DFT results

Q: What does HSEsol give for Bi2MnAlO6 (R3)?
A: The net magnetization is 0.40 Bohr magnetons per atom.

Q: What does PBE give for a (110)-oriented PdCoFe$_{2}$ surface (No. 123) (thickness t = 7.6 Å)?
A: The net magnetization is 1.98 Bohr magnetons per atom.

Q: What does LDA give for a (11$\bar{2}$0)-oriented slab of NiPdCo (film thickness ~8 Å)?
A: The net magnetization is 0.92 Bohr magnetons per atom.

Task: estimate the PBEsol result for a (11$\bar{2}$0)-oriented slab of TiO (t ≈ 8 Å, outermost Ti atoms replaced with Co).
Answer: net magnetization 0.24 Bohr magnetons per atom